## PtSn2Se6 in C2/m, #12, Bi_Se (next to 1 Pt and 2 Sn), 1 in 18
hybrid DFT (HSE06) results
calculated highest occupied to lowest unoccupied eigenvalue gap: 0.000 eV

## SrRbSb in P4/nmm, #129, Si_Sb, 1 in 8
DFT (PBEsol) results
calculated highest occupied to lowest unoccupied eigenvalue gap: 0.000 eV

## LaGaSbBi in P2_1, #4, P_Bi, 1 in 8
DFT (r2SCAN) results
calculated highest occupied to lowest unoccupied eigenvalue gap: 0.000 eV

## pilsenite (Bi4Te3), Ag_Bi (6-fold site), 1 in 16
hybrid DFT (HSE06) results
calculated highest occupied to lowest unoccupied eigenvalue gap: 0.000 eV

## Hg6MgTe7 in Cm, #8, Se_Te (site 7 of 7), 1 in 21
vdW-DF-cx results
calculated highest occupied to lowest unoccupied eigenvalue gap: 0.000 eV

## zinc-blende HgSe in F-43m
hybrid DFT (HSE06) results
calculated highest occupied to lowest unoccupied eigenvalue gap: 0.180 eV

## BaGe2 (barium digermanide) in Pnma, #62, Tl_Ge (site 1 of 3), 1 in 32
DFT (PBEsol) results
calculated highest occupied to lowest unoccupied eigenvalue gap: 0.000 eV

## V3Ba2O9 in P2_1, #4, K_Ba (10-fold site), 1 in 4
hybrid DFT (HSE06) results
calculated highest occupied to lowest unoccupied eigenvalue gap: 1.981 eV
net μ_spin per cell: 1 μB
maximum local spin moment: 0.762 μB